Crystal, System, Theory, Remark, Result
Mo(CO)6 adsorption complex on clean Ir(111), "coverage 0.98 per nm², intact", r2SCAN+rVV10, "this method missed its lab check; at best metastable, as a reacted form is lower in r2SCAN+rVV10", adsorption energy (negative if bound) -3.40 eV
Pca2_1 ZrO2 (101) slab in vacuum (6 cation layers), "polar axis c, with 1 × (OH⁻ added on the positive face and H⁺ added on the negative face) per 37 Å² cell", r2SCAN+rVV10, not checked against measurements, surface stress along the cell's 5.06 Å edge (positive if tensile) 0.54 N/m; surface stress perpendicular to the cell's 5.06 Å edge (positive if tensile) 5.00 N/m; magnitude of the shear surface stress along the cell's 5.06 Å edge 1.37 N/m
"Cl-substituted a-InGaZnO4 (initially bare, 0.9 O nm⁻² replaced, 2 Cl for each)", "reaction O(surface) + Cl2(g) → 2 Cl(surface) + 1/2 O2(g), 1.16 nm² cell", r2SCAN+rVV10, not checked against measurements; one patch of a glass that a learned potential made, mean reaction energy (from zero up to this coverage) -2.49 eV
gas-phase dissociative electron attachment e⁻ + Si(NMe2)2(OEt) → Si(NMe2)(OEt) + NMe2⁻, -, r2SCAN-D4//ωB97X-D3(BJ), not checked against measurements, thermochemical threshold energy at 0 K 1.50 eV